Simulation summary

CaS3 (#41); DFT-PBEsol; calculated minimum direct energy gap: 0.673 eV
InGa4As2P3 (#160); DFT-HSE06; calculated minimum direct energy gap: 1.507 eV; hole effective mass (harmonic mean over directions): 0.197 mₑ
Zn5S2SeTe2 (#8), -2% biaxial strain in the (001) plane; DD-r²SCANH+SOC; calculated minimum direct energy gap: 2.235 eV
CsC2O2 (C2/m); DFT-HSE06; calculated minimum direct energy gap: 4.335 eV
AgZnInSe3 (Cm), on the lattice of AgCdInSe3; HISS+SOC; calculated minimum direct energy gap: 1.145 eV
CdGa2Se4 (#111), on the lattice of CdGa2S4; RS-DDH; calculated minimum direct energy gap: 2.536 eV; vs measured: unstrained CdGa2Se4 (I-4): smallest direct gap = 2.43 eV (direct, optical absorption)
InAl2AsSb2 (#156); GW (G0W0 from r²SCAN); calculated minimum direct energy gap: 0.628 eV
AuSbSe2 (#166); LC-ωPBE; calculated minimum direct energy gap: 5.995 eV